* V_O + 2H defect close to the β-Ga₂O₃(2̄01)/amorphous Al₂O₃ interface, 3.3 Å into the β-Ga2O3 from interface 1: r²SCAN (remark: one site in one model; shallow levels aren't counted; the passivant doesn't stay bonded at the defect; includes a wider rearrangement of the stack; its depth differs with its charge) stable charge with the Fermi level at the VBM of β-Ga₂O₃ 4 e, stable charge with the Fermi level at the CBM of β-Ga₂O₃ 2 e
* SrZrO₃-based perovskite alloy with 1 Y on the Zr sublattice and 1 F on the O sublattice per 8 formula units, lowest arrangement found, stress-free, space group P1: HSE06 on r2SCAN+rVV10 geometries (remark: not checked against measurements) computed energy band gap 5.24 eV
* CoSi2 in Fm-3m, randomly placed interstitial C atoms, 2.9 per 100 lattice sites, begun near sites of Co, with those atoms pushed between the sites instead: GGA-PBEsol density ρ 5.11 g/cm3, ΔV/V0 vs. the defect-free crystal with equal site count (uncertainty ≥ 0.5 percentage points) 0.5 %
* freestanding (001)-oriented rutile TiO₂ (P42/mnm) film 10 cation layers thick, 2×2 cell, with 2 × (O replaced by 2 Cl) on each face per 84 Å² cell: r2SCAN+rVV10 (remark: not checked against measurements) percent change in the distance between cation planes 1 and 2 with respect to the bulk (counting inward from each surface and averaging the two) -19.9 %, percent change in the distance between cation planes 2 and 3 with respect to the bulk (counting inward from each surface and averaging the two) 17.4 %, percent change in the distance between cation planes 3 and 4 with respect to the bulk (counting inward from each surface and averaging the two) -13.2 %, percent change in the distance between cation planes 4 and 5 with respect to the bulk (counting inward from each surface and averaging the two) 12.6 %, percent change in the distance between cation planes 5 and 6 with respect to the bulk (counting inward from each surface and averaging the two) -11.5 %
* vapor-phase conversion of ReF₆ and AlCl₃ into ReClF₅ and AlCl₂F by exchange of ligands: PW6B95-D3(BJ)//ωB97X-D3(BJ) (remark: not checked against measurements; strong spin-orbit coupling is left out) transition-state enthalpy (298 K, doublet, step 2 of 2) relative to infinitely separated reactants -21.6 kJ/mol
* α-cristobalite SiO2(101) with 4.9 single silanols per nm², band of the Si-O stretch of OH bonded to Si (mixed with the bend of OH bonded to Si; motion of the slab's own bonds; the 3rd highest in wavenumber of 3 such; one mode per cell) at the reacting site after the step O-H* + SiPh(OMe)3 → O-SiPh(OMe)2* + MeOH, 1.6 nm² cell: GGA-PBEsol (remark: another conformer than in r2SCAN+rVV10; the product may have lower forms) mean length of the bonds involved in the stretch 1.638 Å
* gallium zinc oxide (amorphous, 5 Ga per 1 Zn), O atom (bonded to 2 Ga and 1 Zn; 2.60 Å from the defect) at an O vacancy (charge +2; the missing O was bonded to 2 Ga and 1 Zn; nearest metals Zn at 2.1 Å, Ga at 2.4 Å, Ga at 2.6 Å, Ga at 2.9 Å and Ga at 3.2 Å): r²SCAN (remark: such values missed their lab check; a learned potential made the glass) C_Q (e²qQ/h) of ¹⁷O 4.86 MHz, quadrupolar asymmetry parameter ηQ 0.63
* surface reaction HCHO(ads) → CH₂(ads) + O(ads) on Ir(111) precovered with 1.9 ethylcyclopentadienyl groups per nm², 1.61 nm² cell: r2SCAN+rVV10//rev-vdW-DF2 (remark: the same calculation in rev-vdW-DF2 missed its lab check on clean surfaces' barriers; the clean surface's cell may differ in width) transition-state energy relative to that on the clean surface, both referenced to the gas phase 0.05 eV
* a free-standing (011) film of 8 cation layers cut from polar orthorhombic (Pca21) HfO2, polar axis c, with 3 × (O replaced by NH) on each face per 37 Å² cell: HSE06 on r2SCAN+rVV10 geometries (remark: not checked against measurements; the bare film is only metastable; it may have no barrier to the lower form; sensitive to the arrangement of H; only metastable) ionization energy shift with respect to the bare film (referenced to the bulk band edge, average of both faces) -1.05 eV
* Al₂SbAs in P4̄m2, Pd in an interstitial position (Pdᵢ), an ordered alloy: HSE (remark: a lower state may be missing; this method missed its lab check on levels) zero-phonon energy for electron capture at a centre of charge +1 1.10 eV
* monoclinic zirconia in P2₁/c, F–C complex (F(O)–C(O)), charge 0, spin 1/2, on the O site with 4 Zr at a mean 2.21 Å and the O site with 3 Zr at a mean 2.09 Å, about C1 symmetry, nucleus: F with 3 Zr at 2.12 to 2.35 Å, part of the defect, 2.64 Å from the atom with the most spin: r2SCAN on HSE06 geometries (remark: this charge is never the stable one; in a test radical the isotropic part was over 25% off the all-electron value) isotropic part of the fluorine-19 hyperfine coupling -12.6 MHz, ¹⁹F dipolar hyperfine coupling T (A∥ = A_iso + 2T) 3.95 MHz
* reaction Mo(CH2CHCH2)Cp(CO)2* → MoCp(CO)2* + CH2CHCH2* on Mo(110) precovered with 4.6 NH per nm², 1.75 nm² cell: r2SCAN+rVV10//rev-vdW-DF2 (remark: the same calculation in rev-vdW-DF2 missed its lab check on clean surfaces' barriers; the barrier may be too high, as the path starts above the reactants' lowest state; the saddle has no imaginary mode on a rigid slab; the clean surface's value is doubtful) transition-state energy relative to that on the clean surface, both referenced to the gas phase 0.88 eV
* the reaction Si3H8* → SiH3SiHSiH3* + H* on Si-terminated MnP-type RhSi(011) (axes b < a < c) precovered with 4.4 PF3 per nm², 1.58 nm² cell: harmonic transition-state theory on rev-vdW-DF2 (remark: this method missed its lab check on clean surfaces' barriers; it may split as it lands) log10(k1/s⁻¹), forward step, T = 200 °C 5.1, log10(k1/s⁻¹), forward step, T = 300 °C 6.1, log10(k1/s⁻¹), forward step, T = 400 °C 6.7
* Si dangling bond (backed by two Si and one Ge) with added F near the interface of nitrided SiO2 on Si0.75Ge0.25(110) strained to Si, 0.7 Å into the Si0.75Ge0.25 from interface 1: HSE (remark: one site in one model; the site was built around H, so may be tight; a lower structure may be missing; not checked against measurements) passivation energy ΔE_pass w.r.t. molecular F₂ at EF − E_VBM = Eg/2 in Si₀.₇₅Ge₀.₂₅ (< 0 if exothermic) -4.81 eV, passivation energy using HF, liberating 1/2 H₂, negative when exothermic, with EF at gap centre of Si₀.₇₅Ge₀.₂₅ -1.91 eV
* neutral Si–Ge bond hydrolysis in SiF₃–Ge(GeH₃)₃ (SiGe cluster model) in water, 3 further explicit waters, in pure water, associative path: r2SCAN-D4/SMD//B3LYP-D4 (remark: this method missed its lab check; the change with temperature is unreliable; ωB97M-V's barriers for Ge and SiGe are far above those from measured etch rates) per-bond log10 TST rate (rate in s⁻¹) in water alone at T = 80 °C 1.9, per-bond log10 TST rate (rate in s⁻¹) in water alone at T = 160 °C 2.3
* a single Co adatom on Si(100)-(2×1), with one Cl on each dimer atom: transition-state theory on HSE06//r2SCAN+rVV10 with r2SCAN+rVV10's prefactor (remark: the same calculation in r2SCAN+rVV10 missed its lab check on barriers; it lies within the top layers, so is no ordinary adatom; the saddle lies beneath the surface; functionals disagree on its spin) jump rate per path along the easiest diffusion direction at 25 °C 0.63 s⁻¹, jump rate per path along the easiest diffusion direction at 100 °C 240 s⁻¹, jump rate per path along the easiest diffusion direction at 250 °C 210000 s⁻¹, jump rate per path along the easiest diffusion direction at 400 °C 9.1e+06 s⁻¹
* intact Ga–O bond close to the SiO₂/polar-face GaN interface, 0.0 Å into the GaN from interface 1, the Ga face, (0001), of GaN against SiO2, total charge 0, reaction: among the atoms of Ga-O + HF, a step that breaks Ga-O, Ga-F and O-H and forms Ga-F, Ga-O and O-H: HSE (remark: one path at one site in one model; not checked against measurements) energy difference between final and initial states, E_f − Ei -0.65 eV
* thermal-mode ALD of NiAl, step 1 NiCl₂, step 2 AlI₃, step 3 H₂, on the Al-terminated NiAl(100) growth surface, doses: 10 Pa for 2 s then 100 Pa for 10 s then 100 Pa for 10 s, with 5 s purges: a mean-field microkinetic model on optB88-vdW//rev-vdW-DF2 (worse than guessing on published processes) (remark: this model missed its lab check; growth may be false or begin too cold, as the functionals may put it too far downhill; growth from the precursor alone may be false; self-limited growth, off the film's composition) net Al growth per cycle at 100 °C 0.00 atoms/nm², net Ni growth per cycle at 100 °C 3.7 atoms/nm², net Al growth per cycle at 200 °C 0.00 atoms/nm², net Ni growth per cycle at 200 °C 0.69 atoms/nm², net Al growth per cycle at 300 °C 0.00 atoms/nm², net Ni growth per cycle at 300 °C 0.76 atoms/nm²
* bare Ru(0001), band of the antisymmetric deformation of CH3 bonded to three Ru (2 modes per cell) at the reacting site after the step InMe3 → InMe2* + Me*, 1.0 nm² cell: GGA-PBEsol (remark: such values missed their lab check in r2SCAN+rVV10; the product may have lower forms) intensity-weighted average harmonic wavenumber 1221 cm^-1
* gallium-doped ZrO₂, antipolar orthorhombic phase (Pbca), 6.25% of cation sites doped, 1.56% of oxygen sites vacant as compensation, clamped to the polar phase's (111) plane at -2% biaxial strain, in its own lowest orientation, one quasi-random Zr30Ga2O63 cell: DFT-LDA (remark: not checked against measurements) pseudocubic lattice parameter, shortest axis 4.938 Å, intermediate pseudocubic lattice parameter 5.003 Å, max(apc, bpc, cpc) 5.155 Å
* hydrogenated amorphous silicon carbonitride (SiCN:H) with 21% H (modelled as Si46N32C26H28), one H2O molecule, at one cell's bottleneck, in a ring of 8 Si, 4 C and 4 N atoms, centred 1.68 Å from the nearest atom of the undisturbed glass, closest contact H to N 1.52 Å: r2SCAN on r2SCAN+rVV10 geometries (remark: not checked against measurements; the glass is a bond-switching model; for the intact gas, which may also react with the glass) permeation energy barrier ΔE_perm (top of the easiest pathway through the glass, with the free gas as zero) 0.83 eV, diffusion activation energy ED (maximum along the most favourable pathway through the glass, measured from the most stable site) 1.37 eV
* amorphous In-Ga-Zn oxide (In:Ga:Zn = 1:3:6), O atom (bonded to 3 Zn at 1.86 to 1.93 Å), defect-free, quenched sample 8: r2SCAN with semicore states (remark: such values missed their lab check; a learned potential made the glass) C_Q (e²qQ/h) of ¹⁷O 4.34 MHz
* vacancy on the Si site near the SiO₂-on-4H-SiC(112̄0) interface, 6.8 Å into the 4H-SiC from interface 1, at a site bonded to 4 C: HISS (remark: one site in one model; the defect moves or rebonds away from this site; the same calculation in HSE06 missed its lab check) trap energy ET − EV for the +2/+1 transition, with EV of 4H-SiC 1.38 eV, trap energy ET − EV for the +1/0 transition, with EV of 4H-SiC 2.41 eV, trap energy ET − EV for the 0/-1 transition, with EV of 4H-SiC 2.15 eV
* gaseous SbF4, name: antimony tetrafluoride: binary-encounter-Bethe (BEB) theory on G0W0 levels//ωB97X-D3(BJ) (remark: not checked against measurements) Maxwellian EII rate coefficient at kT_e = 2 eV 2.9e-17 m³/s, Maxwellian EII rate coefficient at kT_e = 3 eV 4.3e-16 m³/s, Maxwellian EII rate coefficient at kT_e = 5 eV 4.6e-15 m³/s, Maxwellian EII rate coefficient at kT_e = 10 eV 3.5e-14 m³/s